According to r2SCAN+rVV10, Sc₃ZrP₄ (Pm3̄m, cubic) has a K0 of 116 GPa.